First-principles data

With PET-OMAD-S (machine-learned potential), we obtain for HfZrPt₂Pd₄ (space group #123) an energy of mixing ΔE_mix (reference states: HfPtPd₂ and ZrPtPd₂, both in space group P4/mmm) of -0.436 meV per atom.